Computed values

Ca3Zr3WN8 (R-3m) by r²SCAN → shortest W–N bond length 2.06 Å, shortest Zr–N bond length 2.22 Å, shortest Ca–N bond length 2.46 Å
YAg(SO4)2 (P21/m) by r²SCAN → shortest S–O bond length 1.45 Å, shortest Y–O bond length 2.26 Å, shortest Ag–O bond length 2.29 Å
Sc3NiPd2Ga3 (No. 189) by r²SCAN → shortest Ni–Ga bond length 2.48 Å, shortest Pd–Ga bond length 2.71 Å, shortest Sc–Pd bond length 2.76 Å
ordered Hf1.5Zr0.5Au (No. 99) by r²SCAN → shortest Hf–Au bond length 2.92 Å, shortest Zr–Au bond length 3.04 Å
WPd5Au4 (No. 123) by r²SCAN → shortest W–Pd bond length 2.73 Å, shortest Au–Au distance 2.81 Å, shortest Pd–Pd distance 2.81 Å
Co5Zn2GaB2 (P4/mbm) by r²SCAN → shortest Co–B bond length 1.97 Å, shortest Co–Ga bond length 2.40 Å, shortest Zn–B bond length 2.43 Å
Tl2CuF8 (C2/m) by r²SCAN → shortest Cu–F bond length 1.85 Å, shortest Tl–F bond length 2.14 Å
Zr6CN3 (No. 146) by r²SCAN → shortest Zr–N bond length 2.27 Å, shortest Zr–C bond length 2.29 Å
Mg2In3Sn3 (No. 47) by r²SCAN → shortest In–In distance 3.13 Å, shortest Mg–Sn bond length 3.14 Å, shortest In–Sn bond length 3.16 Å
Nb6ZnIn (No. 65) by r²SCAN → shortest Nb–Zn bond length 2.79 Å, shortest Nb–Nb distance 2.82 Å, shortest Nb–In bond length 2.87 Å
Tl2Sr(SeO3)2 (C2/m) by r²SCAN+rVV10 → shortest Se–O bond length 1.69 Å, shortest Sr–O bond length 2.49 Å, shortest Tl–O bond length 2.62 Å
MoFeNiIr (No. 119) by r²SCAN → shortest Mo–Fe bond length 2.63 Å, shortest Ni–Ir bond length 2.63 Å
RbKSnCl4 (No. 107) by r²SCAN+rVV10 → shortest Sn–Cl bond length 2.70 Å, shortest K–Cl bond length 3.01 Å, shortest Rb–Cl bond length 3.14 Å
Y5RuSn2 (Pnma) by r²SCAN → shortest Y–Ru bond length 2.75 Å, shortest Y–Sn bond length 3.13 Å
TlAgSrF6 (No. 102) by r²SCAN → shortest Tl–F bond length 2.17 Å, shortest Ag–F bond length 2.39 Å, shortest Sr–F bond length 2.39 Å
NaAuF5 (P-1) by r²SCAN → shortest Au–F bond length 1.91 Å, shortest Na–F bond length 2.30 Å
NaTlZrCl6 (No. 163) by r²SCAN+rVV10 → shortest Zr–Cl bond length 2.48 Å, shortest Na–Cl bond length 2.76 Å, shortest Tl–Cl bond length 3.14 Å
PtUSe4 (No. 10) by r²SCAN+rVV10 → shortest Pt–Se bond length 2.58 Å, shortest U–Se bond length 2.75 Å
Ti2IrPdGa2 (No. 187) by r²SCAN → shortest Ir–Ga bond length 2.53 Å, shortest Pd–Ga bond length 2.53 Å, shortest Ti–Ti distance 2.57 Å
ScHfCo4 (No. 216) by r²SCAN → shortest Co–Co distance 2.43 Å, shortest Hf–Co bond length 2.85 Å, shortest Sc–Co bond length 2.85 Å
Sr3Cu3(PO4)4 (No. 14) by r²SCAN → shortest P–O bond length 1.52 Å, shortest Cu–O bond length 1.91 Å, shortest Sr–O bond length 2.45 Å
Y6MnS8 (No. 225) by r²SCAN → shortest Mn–S bond length 2.65 Å, shortest Y–S bond length 2.75 Å
MgV2Rh3Sb3 (No. 9) by r²SCAN → shortest V–Rh bond length 2.49 Å, shortest Rh–Sb bond length 2.56 Å, shortest Mg–Rh bond length 2.73 Å
Au6SnSb (No. 139) by r²SCAN → shortest Au–Au distance 2.77 Å, shortest Au–Sn bond length 2.80 Å, shortest Au–Sb bond length 2.85 Å